amorphous hafnium scandium lanthanum oxide (Sc/(Hf+Sc+La) = 0.25, La/(Hf+Sc+La) = 0.21) was studied in r2SCAN (remark: a learned potential made the glass), where its static dielectric constant equals 21.3.